Simulation summary

| compound | symmetry | system | theory | result |
|---|---|---|---|---|
| Cr3IrB3 | Cmcm | 193Ir Mössbauer spectrum | r2SCAN | quadrupole splitting (Ir) 4.43 mm/s; field gradient Vzz (Ir) 27.0 ×10²¹ V/m²; field gradient's asymmetry (Ir) 0.63 |
| Sc4Pd3Au | R-3m, no. 166 | Au-197 Mossbauer data | r2SCAN | quadrupole splitting (Au) 0.10 mm/s; field gradient Vzz (Au) 0.97 ×10²¹ V/m²; field gradient's asymmetry (Au) 0.00 |
| V12AuGa3 | Pmmm, no. 47 | Au-197 Mossbauer data | r2SCAN | quadrupole splitting (Au) 0.54 mm/s; field gradient Vzz (Au) 4.56 ×10²¹ V/m²; field gradient's asymmetry (Au) 0.85 |
| Y3AuAl3Sn2 | P-62m, no. 189 | Au-197 Mossbauer data | r2SCAN | quadrupole splitting (Au) -0.81 mm/s; field gradient Vzz (Au) -7.62 ×10²¹ V/m²; field gradient's asymmetry (Au) 0.00 |